| Formula | Symmetry | Case | Theory | Remark | Result |
|---|---|---|---|---|---|
| m-ZrO$_{2}$ | - | $\mathrm{N_{O}}$ defect, O site with 3 Zr ligands, mean bond length 2.09 Å, net spin moment 0 μB when the charge is +3 and 1 μB when it is +2, metastable geometry at charge +2 | HISS | one charge is never the lowest (negative U); the spin is unsure; a lower electronic state was found; the carrier changes its orbital on the way; one vibration describes it poorly; from an extrapolated curve; such barriers missed their lab check, and real ones can be far lower | classical capture barrier from the configuration-coordinate curves (electron capture at charge +3) 0.06 eV |
| monoclinic HfO2 | P21/c | Mg on Hf's site next to a vacancy of O, on the O site with 3 Hf neighbours at a mean 2.08 Å, net spin 0 μB at charge 0 and 1 μB at charge -1, in a metastable form at charge 0 | r²SCAN | such barriers missed their lab check, and real ones can be far lower | classical capture barrier from the configuration-coordinate curves (electron capture at charge 0) 0.00 eV; Marcus capture barrier (electron capture at charge 0) 0.00 eV |
| 4H-SiC | P6$_{3}$mc | ($\mathrm{Si_{C}}$–$\mathrm{F_{i}}$) defect complex, at a hexagonal (h) C lattice site, total spin moment 0 μB in the +1 charge state and 1 μB in the 0 charge state, a metastable rather than ground state in the +1 charge state | DD-r²SCAN | one charge is never the lowest (negative U); the carrier changes its orbital on the way; one vibration describes it poorly; such barriers missed their lab check, and real ones can be far lower | classical capture barrier from the configuration-coordinate curves (hole capture at charge 0) 0.31 eV |
| diamond cubic Si | Fd$\bar{3}$m | ($\mathrm{C_{Si}}$–$\mathrm{Sb_{Si}}$) defect complex, overall spin moment 0 μB when the defect charge is +1, 1 μB when it is 0 | DD-r²SCAN | the pair isn't bound at some charges; from an extrapolated curve; such barriers missed their lab check, and real ones can be far lower | classical capture barrier from the configuration-coordinate curves (electron capture at charge +1) 0.00 eV |
| wurtzite GaN | P6$_{3}$mc | ($\mathrm{Mg_{Ga}}$–$\mathrm{Zn_{Ga}}$) defect complex, overall spin moment 1 μB when the defect charge is -1, 0 μB when it is -2 | HISS | the pair isn't bound at some charges; such barriers missed their lab check, and real ones can be far lower | classical capture barrier from the configuration-coordinate curves (electron capture at charge -1) 0.99 eV; Marcus capture barrier (electron capture at charge -1) 1.45 eV; Marcus capture barrier (hole capture at charge -2) 0.16 eV |